First-principles data

According to r2SCAN-D4/SMD//B3LYP-D4, the aqueous oxidation of the Ge-H bond of Ge(GeH3)3-H (a cluster model of germanium) by H2O2 with HF (3 further explicit waters, etchant at 1 mol/L, its parts already together, one-step oxidation) (remark: this method missed its lab check) has a G(reactant complex) − G(separated reactants) at 25 °C of 23.6 kJ/mol, a Gibbs energy of the transition state relative to the separated reactants (Ge-O forms, H-O forms, Ge-H breaks, O-O breaks and H transfer, 25 °C) of 74.0 kJ/mol and a Gibbs free energy change from the separated reactants to the product complex at 25 °C of -339.2 kJ/mol.

According to ωB97M-V/C-PCM//B3LYP-D4, the wet-etch reaction in which liquid water breaks the Si-Si bond of silicon modeled as a SiF3-SiH2OH cluster (pure water, 3 explicit water molecules added, via the associative pathway) (remark: this method missed its lab check) has a G(reactant complex) − G(separated reactants) at 25 °C of 14.2 kJ/mol, a Gibbs energy of activation for TS1 measured from the separated reactants (Si-O formation and H transfer, 25 °C) of 46.8 kJ/mol, a ΔG for forming the first intermediate, an adduct, from the separate reactants at 25 °C of 18.3 kJ/mol, a ΔG_TS2 (Si-Si breaking, T = 25 °C, relative to the free reactants) of 88.2 kJ/mol, a Gibbs free energy of the second intermediate (bond cleaved, new group on the central atom) relative to the separated reactants at 25 °C of 67.3 kJ/mol and a ΔG(TS3, 2 H transfers) vs. separated reactants at 25 °C of 88.1 kJ/mol.

At the r2SCAN-D4/SMD//B3LYP-D4 level, the aqueous cleavage of the Si-O bond of Si(NH2)2(OH)-OSiH3 (a cluster model of silicon oxynitride) by H2F3⁻ (3 further explicit waters, etchant at 1 mol/L, associative path) (remark: this method missed its lab check) shows a G(reactant complex) − G(separated reactants) at 25 °C of -8.2 kJ/mol, a relative Gibbs energy of TS1 (Si-F formation, 25 °C, separated reactants taken as zero) of 14.6 kJ/mol, a ΔG for forming the first intermediate, an adduct, from the separate reactants at 25 °C of -46.1 kJ/mol, a Gibbs free energy change from the isolated reactants to the second transition state (hydrogen transfer) at 25 °C of -24.0 kJ/mol, a Gibbs free energy of the second intermediate (adduct) relative to the separated reactants at 25 °C of -44.2 kJ/mol and a ΔG(TS3, Si–F formation) vs. separated reactants at 25 °C of -24.2 kJ/mol.

At the ωB97M-V/C-PCM//B3LYP-D4 level, Si–O bond cleavage in SiF3-OSn(OH)3 (tin silicate cluster model) by H3PO4 in aqueous solution (3 additional explicit H₂O, etchant at 1 mol L⁻¹, associative reaction path) (remark: this method missed its lab check; includes the metal's uptake of water; the metal may hold too few waters; forms with a further bridge, which can be much lower, were left out) shows a G(reactant complex) − G(separated reactants) at 25 °C of -50.6 kJ/mol, a relative Gibbs energy of TS1 (Si-O formation, 25 °C, separated reactants taken as zero) of -15.5 kJ/mol, a ΔG for forming the first intermediate, an adduct, from the separate reactants at 25 °C of -52.6 kJ/mol, a Gibbs free energy of TS2 (2 H transfers) relative to the separated reactants at 25 °C of -5.1 kJ/mol, a Gibbs free energy of the second intermediate (adduct) relative to the separated reactants at 25 °C of -29.8 kJ/mol and a ΔG(TS3, Si–O formation) vs. separated reactants at 25 °C of -18.0 kJ/mol.

According to LC-ωPBE-D3(BJ)/SMD//B3LYP-D4, wet-chemical Ge-Si bond oxidation in SiGe (GeH(OH)2-SiH3 cluster) by aqueous H2O2 containing NH3 (stepwise oxidation mechanism, with 3 additional explicit waters, etchant as a preformed complex at 1 M) (remark: this method missed its lab check) has a G(reactant complex) − G(separated reactants) at 25 °C of 22.4 kJ/mol, a Gibbs energy of activation for TS1 measured from the separated reactants (Si-O formation and H transfer, 25 °C) of 51.5 kJ/mol, a ΔG(INT) vs. separated reactants (bond intact, 25 °C) of 47.3 kJ/mol, a Gibbs energy of the second transition state relative to the separated reactants (Ge-O forms, Ge-Si breaks, O-O breaks and 2 H transfers, 25 °C) of 82.0 kJ/mol and a Gibbs free energy change from the separated reactants to the product complex at 25 °C of -425.9 kJ/mol.

At the LC-ωPBE-D3(BJ)/SMD//B3LYP-D4 level, Si–O bond cleavage in SiF3-OSiH3 (a cluster model of SiO2) by H3PO4 in aqueous solution (no added explicit water, 1 mol L⁻¹ etchant, associative reaction path) (remark: this method missed its lab check) shows a G(reactant complex) − G(separated reactants) at 25 °C of 24.0 kJ/mol, a relative Gibbs energy of TS1 (Si-O formation, 25 °C, separated reactants taken as zero) of 28.4 kJ/mol, a ΔG for forming the first intermediate, an adduct, from the separate reactants at 25 °C of 20.1 kJ/mol, a Gibbs free energy of the second intermediate (adduct) relative to the separated reactants at 25 °C of 43.2 kJ/mol, a relative Gibbs energy of TS3 (Si-O scission, 25 °C, separated reactants = 0) of 58.3 kJ/mol and a Gibbs free energy change from the separated reactants to the product complex at 25 °C of 40.7 kJ/mol.

According to ωB97M-V/C-PCM//B3LYP-D4, wet-chemical scission of the organosilicate low-k model compound Si(CH3)2(OH)–OSi(OH)3 at its Si–O bond by HF combined with H3PO4 in aqueous medium (1 M pre-complexed etchant, +3 explicit H2O, associative route) (remark: this method missed its lab check) has a G(reactant complex) − G(separated reactants) at 25 °C of 21.2 kJ/mol, a ΔG‡(TS1) relative to separated reactants (Si–F formation + 3 H transfers, 25 °C) of 92.9 kJ/mol, a ΔG for forming the first intermediate, an adduct, from the separate reactants at 25 °C of 63.6 kJ/mol, a Gibbs free energy of the second intermediate (adduct) relative to the separated reactants at 25 °C of 78.9 kJ/mol and a Gibbs free energy change from the separated reactants to the product complex at 25 °C of 4.4 kJ/mol.

At the ωB97M-V/C-PCM//B3LYP-D4 level, Al-N bond breaking by H2O in the water-solvated AlCl2(H2O)-NHAl(OH)2(H2O) cluster model of AlN (hydrolysis in pure H₂O, 3 explicit waters in addition to the reactants) (remark: this method missed its lab check; includes the metal's uptake of water; the metal may hold too few waters; forms with a further bridge, which can be much lower, were left out) shows a G(reactant complex) − G(separated reactants) at 25 °C of -36.8 kJ/mol, a Gibbs energy of the transition state relative to the separated reactants (Al-N breaking and H transfer, 25 °C) of 30.4 kJ/mol and a Gibbs free energy change from the separated reactants to the product complex at 25 °C of -73.2 kJ/mol.